Computed values

Within HSE06-D3(BJ)//r²SCAN+rVV10, the reaction O-H* + Hf(OEt)4 → O-Hf(OEt)3* + EtOH (first ligand exchange) on hydroxylated (101) surface of α-cristobalite SiO₂, 4.9 OH nm⁻², all single silanols (slab model with a 1.63 nm² lateral cell) (remark: not checked against measurements) is found to have an adsorption energy before reaction, E(adsorbed) − E(separated) of -1.61 eV, an energy of the separated products relative to the separated reactants of -1.29 eV, an E_rxn at the most stable site found (separated products vs. separated reactants) of -1.36 eV, an E_rxn with the gaseous product still adsorbed, relative to the separated reactants of -2.15 eV and an E_des of the gaseous product of 0.86 eV.
The etch step (*Si)(*SiH)2SiH + CF3(g) → (*Si)(*SiH)2Si• + CHF3(g) (CF3• taking H) on Si(110) with a single hydrogen atom chemisorbed on each first-layer silicon atom (simulation box with 1.25 nm² in-plane area) was studied in r²SCAN+rVV10 (remark: not checked against measurements), where its E_ads = E(surface + reactant) − E(surface) − E(reactant) equals -0.18 eV, its ΔE_rxn with reactants and products at infinite separation equals -1.15 eV, its energy of reaction from infinitely separated reactants to surface-bound products prior to desorption equals -1.30 eV and its desorption energy of the gas-phase product equals 0.16 eV.